- bare NiSi(010), in the setting Pnma, whose b is the shortest axis, surface Ni atom (bonded to 4 Si, and to Cl and W of the adsorbate; 0.2 Å above the adsorbate-free surface's top heavy atom) beside intact adsorbed WCl5, coverage 0.89 per nm²: r2SCAN+rVV10 (remark: the thin slab distorts; the surface is metastable, as it has a lower form; at best metastable, as a reacted form is lower) min. Ni-Si bond distance 2.26 angstrom, Ni-Si bond length (max) 2.39 angstrom, surface–adsorbate Ni–Cl bond length 2.26 angstrom, surface–adsorbate Ni–W bond length 3.08 angstrom